First-principles data

Boltzmann equation in the hybrid HSE06 predicts that GePN3 (P21) has a HSE06 BTE fraction of phonon thermal conductivity arising from intermode tunneling at 300 K of 0.12 %, a κph anisotropy ratio (max/min, 300 K, HSE06-BTE) of 1.30, a smallest eigenvalue of κ_lat (HSE06, phonon BTE, T = 300 K) of 50.47 W/(m·K), an average phonon linewidth-to-frequency ratio at 300 K from the Boltzmann transport equation with HSE06 of 0.50 % and a HSE06 lattice thermal conductivity κ_lat at 300 K, averaged over x, y and z of 57.7 W/(m·K).